According to PET-OMat-S (machine-learned potential), SrCaVO$_{4}$ (strontium calcium vanadium oxide) (I4mm, #107) has a volume of 13.2 Å³ per atom.
At the DFT-PBEsol level, ordered Mg$_{0.5}$Zn$_{0.5}$O (Pmc2$_{1}$, #26) (-1.6% strain applied along the [100] axis) shows a volume of 11.8 Å³ per atom.